Simulation summary

Nb(CH<sub>3</sub>)<sub>3</sub>Cl<sub>2</sub> + Zn(C<sub>2</sub>H<sub>5</sub>)<sub>2</sub> → Nb(C<sub>2</sub>H<sub>5</sub>)(CH<sub>3</sub>)<sub>2</sub>Cl<sub>2</sub> + Zn(C<sub>2</sub>H<sub>5</sub>)(CH<sub>3</sub>) (gas-phase ligand exchange)
functional: PW6B95-D3(BJ)//ωB97X-D3(BJ)
remark: not checked against measurements
molar reaction enthalpy Δ<sub>r</sub>H at T = 298 K: -17.0 kJ mol⁻¹

gas-phase reaction SiHCl(OCH<sub>3</sub>)<sub>2</sub> + CH<sub>3</sub>OH → SiH(OCH<sub>3</sub>)<sub>3</sub> + HCl
functional: r²SCAN-D4//ωB97X-D3(BJ)
molar reaction enthalpy Δ<sub>r</sub>H at T = 298 K: -8.0 kJ mol⁻¹

gas-phase ligand exchange Ru(Me-amd)2(CO)2 + AlCl3 → Ru(Me-amd)Cl(CO)2 + Al(Me-amd)Cl2, Me-amd: N,N'-dimethylacetamidinate
functional: PW6B95-D3(BJ)//ωB97X-D3(BJ) (ωB97X-V for some structures)
remark: not checked against measurements
molar reaction enthalpy Δ<sub>r</sub>H at T = 298 K: -45.8 kJ mol⁻¹

gas-phase reaction Ga(CH<sub>3</sub>)<sub>3</sub> + PH<sub>3</sub> → Ga(CH<sub>3</sub>)<sub>2</sub>(PH<sub>2</sub>) + CH<sub>4</sub>
functional: ωB97M-V//ωB97X-D3(BJ)
molar reaction enthalpy Δ<sub>r</sub>H at T = 298 K: -57.9 kJ mol⁻¹
ΔG of reaction at 100 °C and 1 bar: -58.4 kJ mol⁻¹
ΔG of reaction at 200 °C and 1 bar: -58.8 kJ mol⁻¹
ΔG of reaction at 300 °C and 1 bar: -59.2 kJ mol⁻¹
ΔG of reaction at 400 °C and 1 bar: -59.5 kJ mol⁻¹

gas-phase oxidative-addition pathway from Ru(CH<sub>2</sub>CHCH<sub>2</sub>)<sub>2</sub> + HCl to RuH(CH<sub>2</sub>CHCH<sub>2</sub>)<sub>2</sub>Cl
functional: PBE0-D3(BJ)//ωB97X-D3(BJ)
remark: the same calculation in ωB97M-V missed its lab check on transition metals' reaction enthalpies; a species has a lower, rearranged form
molar reaction enthalpy Δ<sub>r</sub>H at T = 298 K: -130.9 kJ mol⁻¹

abstraction reaction SiHCl<sub>3</sub> + Br → SiCl<sub>3</sub> + HBr in the gas phase
functional: r²SCAN-D4//ωB97X-D3(BJ)
molar reaction enthalpy Δ<sub>r</sub>H at T = 298 K: -0.1 kJ mol⁻¹

gas-phase reaction WO<sub>2</sub>Cl<sub>2</sub> + H<sub>2</sub>O<sub>2</sub> → WO<sub>2</sub>(OOH)Cl + HCl
functional: PW6B95-D3(BJ)//ωB97X-D3(BJ)
remark: the same calculation in ωB97M-V missed its lab check on transition metals' reaction enthalpies
molar reaction enthalpy Δ<sub>r</sub>H at T = 298 K: 11.7 kJ mol⁻¹

gas-phase reaction Ga(CH<sub>3</sub>)<sub>2</sub>(NH<sub>2</sub>) + NH<sub>3</sub> → Ga(CH<sub>3</sub>)(NH<sub>2</sub>)<sub>2</sub> + CH<sub>4</sub>
functional: PW6B95-D3(BJ)//ωB97X-D3(BJ)
molar reaction enthalpy Δ<sub>r</sub>H at T = 298 K: -51.7 kJ mol⁻¹

gas-phase reaction Al(CH<sub>3</sub>O)(CH<sub>3</sub>)<sub>2</sub> + CH<sub>3</sub>OH → Al(CH<sub>3</sub>O)<sub>2</sub>(CH<sub>3</sub>) + CH<sub>4</sub>
functional: ωB97M-V//ωB97X-D3(BJ)
molar reaction enthalpy Δ<sub>r</sub>H at T = 298 K: -137.3 kJ mol⁻¹
ΔG of reaction at 100 °C and 1 bar: -126.8 kJ mol⁻¹
ΔG of reaction at 200 °C and 1 bar: -123.5 kJ mol⁻¹
ΔG of reaction at 300 °C and 1 bar: -120.0 kJ mol⁻¹
ΔG of reaction at 400 °C and 1 bar: -116.3 kJ mol⁻¹

gas-phase oxidative addition of HBr to Rh(acac) to give RhH(acac)Br, acac: acetylacetonate
functional: r²SCAN-D4//ωB97X-D3(BJ)
remark: the same calculation in ωB97M-V missed its lab check on transition metals' reaction enthalpies; a ground state's spin is unsure
molar reaction enthalpy Δ<sub>r</sub>H at T = 298 K: -225.1 kJ mol⁻¹

gas-phase reaction GeCl4 + (CH3)2NNH2 → GeCl3NHN(CH3)2 + HCl
functional: PBE0-D3(BJ)//ωB97X-D3(BJ)
molar reaction enthalpy Δ<sub>r</sub>H at T = 298 K: 32.0 kJ mol⁻¹

addition reaction MoO<sub>2</sub>(acac)2 + SiH<sub>4</sub> → Mo(SiH<sub>3</sub>O)(acac)2(OH) in the gas phase, acac: acetylacetonate
functional: ωB97M-V//ωB97X-D3(BJ)
remark: not checked against measurements
molar reaction enthalpy Δ<sub>r</sub>H at T = 298 K: -154.3 kJ mol⁻¹
ΔG of reaction at 100 °C and 1 bar: -108.0 kJ mol⁻¹
ΔG of reaction at 200 °C and 1 bar: -94.8 kJ mol⁻¹
ΔG of reaction at 300 °C and 1 bar: -81.8 kJ mol⁻¹
ΔG of reaction at 400 °C and 1 bar: -68.9 kJ mol⁻¹

gas-phase Ir(hfac)(CO) + SiH<sub>2</sub>Cl<sub>2</sub> oxidative addition yielding Ir(SiH<sub>2</sub>Cl)(hfac)Cl(CO), hfac: hexafluoroacetylacetonate
functional: ωB97M-V//ωB97X-D3(BJ)
remark: this method missed its lab check on transition metals' reaction enthalpies
molar reaction enthalpy Δ<sub>r</sub>H at T = 298 K: -184.9 kJ mol⁻¹
ΔG of reaction at 100 °C and 1 bar: -118.1 kJ mol⁻¹
ΔG of reaction at 200 °C and 1 bar: -99.2 kJ mol⁻¹
ΔG of reaction at 300 °C and 1 bar: -80.4 kJ mol⁻¹
ΔG of reaction at 400 °C and 1 bar: -61.6 kJ mol⁻¹

MoO<sub>2</sub>F<sub>2</sub> + SiCl<sub>4</sub> → MoO<sub>2</sub>ClF + SiCl<sub>3</sub>F (gas-phase ligand exchange)
functional: CCSD(T)//ωB97X-D3(BJ)
remark: not checked against measurements
molar reaction enthalpy Δ<sub>r</sub>H at T = 298 K: -62.2 kJ mol⁻¹

gas-phase ligand exchange Ir(EtCp)(cod) + AlCl3 → Ir(cod)Cl + Al(EtCp)Cl2, cod: 1,5-cyclooctadiene
functional: ωB97M-V//ωB97X-D3(BJ)
remark: not checked against measurements
molar reaction enthalpy Δ<sub>r</sub>H at T = 298 K: 162.3 kJ mol⁻¹
ΔG of reaction at 100 °C and 1 bar: 149.5 kJ mol⁻¹
ΔG of reaction at 200 °C and 1 bar: 146.1 kJ mol⁻¹
ΔG of reaction at 300 °C and 1 bar: 142.7 kJ mol⁻¹
ΔG of reaction at 400 °C and 1 bar: 139.3 kJ mol⁻¹

the gas-phase insertion MoF5 + SiF2 → Mo(SiF3)F4
functional: r²SCAN-D4//ωB97X-D3(BJ)
remark: the same calculation in ωB97M-V missed its lab check on transition metals' reaction enthalpies
molar reaction enthalpy Δ<sub>r</sub>H at T = 298 K: -200.8 kJ mol⁻¹